Simulation summary

| Crystal | Space group | Case | Theory | Remark | E_vac − E_F [eV] |
|---|---|---|---|---|---|
| strontium copper germanide (SrCuGe) | I4_1md | (1 1 0) slab, 12.1 Å thick film | r²SCAN+D3(BJ)-ATM | - | 3.38 |
| niobium vanadium carbide (Nb4V2C3) | - | (10-10) slab, film thickness ca. 9 Å, Miller–Bravais indices {11-20} in the hexagonal parent, W substitution at the outermost Nb positions | vdW-DF | - | 3.64 |
| titanium niobium nitride (Ti4NbN4) | I4/m | (1 0 0) slab, 6.7 Å thick film | HSE | - | 2.75 |
| PdNiSb | F-43m | (110) surface, 10.4 Å film | r²SCAN+rVV10 | - | 4.79 |
| (11-20)-oriented intermetallic La2Au6Al surface | P-3m1 | 9.4 Å thick film | r²SCAN+SOC | - | 4.23 |
| indium aluminum telluride (In2AlTe4) | I-42m | (1 0 1) slab, 17.0 Å thick film | GGA-PBEsol | - | 4.81 |
| Cr2Pd6Ni | Fmmm | (010) surface, 11.1 Å film | r²SCAN | not the ground state; doubtful | 4.67 |
| (0001)-oriented intermetallic VRu3 surface | P6_3/mmc | 8.4 Å thick film | HSE | - | 4.54 |